DFT results

When regular O site near the interface between amorphous InGaZn4O7 and amorphous Al2O3 on top of it (1.3 Å into the amorphous Al2O3 from interface 2, total charge +1, reaction: O-H → H on another O, sought towards the channel's middle) is calculated with DFT-r2SCAN (remark: one path at one site in one model; the products have a lower arrangement; not checked against measurements), the E_a,rev is 0.32 eV.
We ran rev-vdW-DF2//r2SCAN+rVV10 on the etch step *Hf + *OH + HCl(g) + H2O(g) → *Hf-Cl + H2O(g) + H2O(g) (HCl turning OH into H2O, with H2O as the proton's relay) on aminated monoclinic HfO2(001) with bridging NH2 and OH densities of 3.8 and 3.8 nm⁻² (simulation cell with a 1.06 nm² cross-section parallel to the surface) (remark: not checked against measurements; a barrierless path may exist; other bonds change too; the surface is metastable, as it has a lower form) and found that its reverse barrier height referenced to the adsorbed products is 0.93 eV and its overall barrier including desorption (largest rise from any state to a later one) is 2.35 eV.
We ran rev-vdW-DF2//r2SCAN+rVV10 on the reaction Ru(dmbd)(CO)3 → Ru(dmbd)(CO)2* + CO* (dissociative adsorption; dmbd = 2,3-dimethylbutadiene) on TiN(100) surface, no adsorbates or surface termination groups (cell cross-section 1.16 nm² parallel to the surface) (remark: r2SCAN+rVV10 missed its lab check on barriers; a further reaction gives a lower product) and found that its E_a,rev is 0.17 eV.
We ran ωB97M-V//r2SCAN+rVV10 on the etch step (*NH)3SiF + HCl(g) → (*NH)2SiClF + *NH2 (HCl breaking the Si-N back bond; NH in place of three of the site's O neighbours) on α-cristobalite SiO2(101) with 4.9 single Si-OH groups per nm² (simulation cell with a 1.63 nm² cross-section parallel to the surface) (remark: r2SCAN+rVV10 missed its lab check on barriers; a higher saddle may lie on the way; the saddle covers only a later part of the step; the saddle covers only part of the step) and found that its reverse activation barrier relative to an intermediate is 0.25 eV.